{"compound": "product complex of the gas-phase protolysis Sb(N(CH3)2)3 + CH3OH → Sb(N(CH3)2)2(CH3O) + HN(CH3)2", "system": "singlet", "method": "ωB97X-D3(BJ)", "Sb-N internuclear distance for the bond broken in going from reactants to products [Å]": 2.67, "Sb–N Mayer BO (bond cleaved in the reaction)": 0.16, "H-O internuclear distance for the bond broken in going from reactants to products [Å]": 2.57, "H–O Mayer BO (bond cleaved in the reaction)": 0.00, "Sb–O separation for the bond created by the reaction [Å]": 1.99, "Mayer bond order of the new Sb–O bond made by the reaction": 0.79}